According to r2SCAN, P substituting for Si at the Si-core Lomer edge dislocation in SiC (carborundum) (F-43m) (Burgers vector 1/2⟨110⟩, line along ⟨110⟩, glide plane (001), core structure: 5/7 ring, one defect per 12.3 Å of line) (remark: the crystal between the cell's cores is strongly sheared) has a distance from P to its nearest atom (at the core, charge +1) of 1.77 Å, a Löwdin charge of P (at the core, charge +1) of 0.97 e, a distance of its best site from the core's centre (charge +1) of 2.5 Å and an excess Voronoi volume of its best site in the clean core (charge +1) of 13.5 %.